When interstitial Be (Be_{i}) diffusion in zircon-type HfSiO4 (path: the lowest for long-range travel along one line, charge +2) is calculated with r2SCAN (remark: not checked against measurements), the diffusion barrier at -1.5% volume change under isotropic (hydrostatic) strain is 0.372 eV, the diffusion barrier at +1.5% volume change under isotropic (hydrostatic) strain is 0.347 eV, the Em at -2% biaxial (001) in-plane strain is 0.419 eV, the Em at +2% biaxial (001) in-plane strain is 0.303 eV, the lowest migration barrier over all orientations with uniaxial stress along [100] giving -1% strain is 0.366 eV and the lowest migration barrier over all orientations with uniaxial stress along [100] giving +1% strain is 0.342 eV.